formula	system	theory	remark	transition level above valence band of ZnO (+5/+4) [eV]
V_O+N near the a-Al₂O₃/ZnO(112̄0) interface	0.5 angstroms inside the Al₂O₃ (amorphous) from interface 1	HISS	one site in one model; a metastable level in HSE06; the defect moves or rebonds away from this site; includes a wider rearrangement of the stack; the same calculation in HSE06 missed its lab check	1.35